formula, system, method, remark, absolute height of the 1st of 3 peaks in the oxygen K-edge absorption spectrum [Mb], cross section at the 2nd of 3 maxima in the O K-edge NEXAFS [Mb], σ_abs at the 3rd of 3 O K-edge peaks [Mb]
amorphous InGaZnO₄, "O atom (neighbours Ga at 1.83 Å (which has 4 O), Zn at 1.94 Å (5 O), Zn at 2.05 Å (6 O), In at 2.61 Å (6 O)), defect-free, quenched sample 7, 1 eV broadening, energy scale calibrated to ZnO's measured peak", r2SCAN with half a core hole, not checked against measurements; a learned potential made the glass, 0.87, 1.04, 0.44